Sc2S2Te (space group Immm) was studied in PET-OMAD-S (machine-learned potential), where its B<sub>0</sub> equals 50 GPa.

MgRh<sub>5</sub> (space group R32) was studied in DFT (PBEsol), where its B<sub>0</sub> equals 231 GPa.

Within MACE-MPA-0 (machine-learned potential), VNi2 (space group Cmcm) is found to have a B<sub>0</sub> of 195 GPa.

Within Stillinger-Weber (force field), monoclinic Hg₃STeSe (space group P2₁, monoclinic) is found to have a B<sub>0</sub> of 53 GPa.